{"formula": "cubic Al₄Sb₃As", "sg": "P-43m", "case": "potassium interstitial, an ordered alloy, in the growth that favours it most, with chemical potentials relative to the elements of -0.99 eV for K", "xc": "r²SCAN+rVV10 with HSE06 band edges", "remark": "a lower state may be missing; not checked against measurements", "formation energy with Fermi level at valence band top (charge +1) [eV]": 1.38, "formation energy with Fermi level in mid gap [eV]": 2.10}
{"formula": "cubic Ga₃AlP₄", "sg": "P-43m", "case": "sodium incorporated on the gallium sublattice, an ordered alloy, in the growth that favours it most, with chemical potentials relative to the elements of -0.71 eV for Na and -0.74 eV for Ga", "xc": "r²SCAN with HSE06 band edges", "remark": "not converged with the cell's size; not checked against measurements", "formation energy with Fermi level at valence band top (charge +1) [eV]": 3.27}
{"formula": "2H-molybdenum(IV) telluride", "case": "magnesium incorporated on the molybdenum sublattice, in the growth that favours it most, with chemical potentials relative to the elements of -1.96 eV for Mg and -0.73 eV for Mo", "xc": "r²SCAN+rVV10 with HSE06 band edges", "remark": "the defect may not keep this charge in a larger cell; not checked against measurements", "formation energy with Fermi level at valence band top (charge +2) [eV]": 3.26}
{"formula": "zinc-blende GeSi", "sg": "F-43m", "case": "Pd on Ge's site, in the growth that favours it most, with chemical potentials relative to the elements of -1.02 eV for Pd and 0 eV for Ge", "xc": "r²SCAN with HSE06 band edges", "remark": "the defect may not keep this charge in a larger cell; not checked against measurements", "formation energy with Fermi level at valence band top (charge +2) [eV]": 2.21}
{"formula": "orthorhombic MgZnO₂", "sg": "Pmc2₁", "case": "niobium incorporated on the magnesium sublattice, an ordered alloy, in the growth that favours it most, with chemical potentials relative to the elements of -2.41 eV for Nb and -2.66 eV for Mg", "xc": "r²SCAN with HSE06 band edges", "remark": "the host itself is unstable; the chemical potentials are unsure; an unsure finite-size correction; not checked against measurements", "formation energy with Fermi level at valence band top (charge +3) [eV]": -6.19, "formation energy with Fermi level at valence band top (charge +2) [eV]": -3.67, "formation energy with Fermi level in mid gap [eV]": -0.39}
{"formula": "B-diniobium pentoxide", "case": "silver interstitial, with the pure elements as reservoirs", "xc": "HSE06", "remark": "a lower state may be missing; an unsure finite-size correction; not checked against measurements", "formation energy with Fermi level at valence band top (charge +5) [eV]": -4.45}
{"formula": "monoclinic diarsenic triselenide", "sg": "P2₁/c", "case": "cadmium incorporated on the arsenic sublattice, on the 4e site with 3 Se neighbours at a mean 2.42 Å, in the growth that favours it most, with chemical potentials relative to the elements of -1.45 eV for Cd and -0.34 eV for As", "xc": "r²SCAN+rVV10 with HSE06 band edges", "remark": "not checked against measurements", "formation energy with Fermi level at valence band top (charge +3) [eV]": 0.51, "formation energy with Fermi level at valence band top (charge +2) [eV]": 0.88, "formation energy with Fermi level at valence band top (charge +1) [eV]": 0.79, "formation energy with Fermi level at valence band top (charge -1) [eV]": 1.94, "formation energy with Fermi level in mid gap [eV]": 0.94}
{"formula": "tetragonal GaAlSb₂", "sg": "P-4m2", "case": "sodium incorporated on the gallium sublattice, an ordered alloy, in the growth that favours it most, with chemical potentials relative to the elements of -0.88 eV for Na and -0.41 eV for Ga", "xc": "r²SCAN+rVV10 with HSE06 band edges", "remark": "not checked against measurements", "formation energy with Fermi level at valence band top (charge 0) [eV]": 2.67, "formation energy with Fermi level at valence band top (charge -1) [eV]": 2.74, "formation energy with Fermi level at valence band top (charge -2) [eV]": 3.13, "formation energy with Fermi level in mid gap [eV]": 2.04}
{"formula": "cubic InAl₃P₄", "sg": "P-43m", "case": "magnesium incorporated on the aluminum sublattice, an ordered alloy, in the growth that favours it most, with chemical potentials relative to the elements of -1.25 eV for Mg and -1.31 eV for Al", "xc": "r²SCAN with HSE06 band edges", "remark": "not checked against measurements", "formation energy with Fermi level at valence band top (charge -1) [eV]": 1.68, "formation energy with Fermi level in mid gap [eV]": 0.48}
{"formula": "3R-MoS2", "sg": "R3m", "case": "Gd on Mo's site, in the growth that favours it most, with chemical potentials relative to the elements of -6.14 eV for Gd and -2.97 eV for Mo", "xc": "r²SCAN+rVV10 with HSE06 band edges", "remark": "the guest's 4f shell is frozen; not checked against measurements", "formation energy with Fermi level at valence band top (charge -1) [eV]": 4.52, "formation energy with Fermi level at valence band top (charge -2) [eV]": 5.33, "formation energy with Fermi level in mid gap [eV]": 3.81}
{"formula": "rhombohedral yttrium oxide fluoride", "case": "strontium incorporated on the yttrium sublattice, in the growth that favours it most, with chemical potentials relative to the elements of -5.69 eV for Sr and -8.04 eV for Y", "xc": "r²SCAN with HSE06 band edges", "remark": "not checked against measurements", "formation energy with Fermi level at valence band top (charge +1) [eV]": 1.21, "formation energy with Fermi level at valence band top (charge -1) [eV]": 3.46, "formation energy with Fermi level in mid gap [eV]": 0.14}
{"formula": "zinc blende gallium monophosphide", "sg": "F-43m", "case": "gold incorporated on the gallium sublattice, in the growth that favours it most, with chemical potentials relative to the elements of 0 eV for Au and -0.74 eV for Ga", "xc": "r²SCAN with HSE06 band edges", "remark": "the defect may not keep this charge in a larger cell; not checked against measurements", "formation energy with Fermi level at valence band top (charge +2) [eV]": 2.18}
{"formula": "B4C", "sg": "Cm", "case": "As on C's site, on the 2a site with 6 B neighbours at a mean 1.74 Å, in the growth that favours it most, with chemical potentials relative to the elements of -0.51 eV for As and 0 eV for C", "xc": "r²SCAN with HSE06 band edges", "remark": "not converged with the cell's size; an unsure finite-size correction; not checked against measurements", "formation energy with Fermi level at valence band top (charge -3) [eV]": 15.96}
{"formula": "rhombohedral dibismuth tritelluride", "sg": "R-3m", "case": "molybdenum incorporated on the bismuth sublattice, in the growth that favours it most, with chemical potentials relative to the elements of -0.2 eV for Mo and -0.14 eV for Bi", "xc": "r²SCAN+rVV10 with HSE06 band edges", "remark": "not checked against measurements", "formation energy with Fermi level at valence band top (charge +3) [eV]": 1.21, "formation energy with Fermi level at valence band top (charge 0) [eV]": 1.00, "formation energy with Fermi level in mid gap [eV]": 1.00}
{"formula": "MgZn3Se4", "sg": "P-43m", "case": "In on Mg's site, an ordered alloy, in the growth that favours it most, with chemical potentials relative to the elements of 0 eV for In and -1.58 eV for Mg", "xc": "r²SCAN with HSE06 band edges", "remark": "not checked against measurements", "formation energy with Fermi level at valence band top (charge +1) [eV]": -1.49, "formation energy with Fermi level at valence band top (charge -1) [eV]": 4.18, "formation energy with Fermi level in mid gap [eV]": -0.17}
{"formula": "HfSiO4", "sg": "I41/amd", "case": "interstitial Ta, in the growth that favours it most, with chemical potentials relative to the elements of -0.46 eV for Ta", "xc": "r²SCAN with HSE06 band edges", "remark": "a lower state may be missing; an unsure finite-size correction; not checked against measurements", "formation energy with Fermi level at valence band top (charge +5) [eV]": -9.48, "formation energy with Fermi level at valence band top (charge +4) [eV]": -7.30, "formation energy with Fermi level at valence band top (charge +3) [eV]": -4.40, "formation energy with Fermi level at valence band top (charge -5) [eV]": 39.66, "formation energy with Fermi level in mid gap [eV]": 6.46}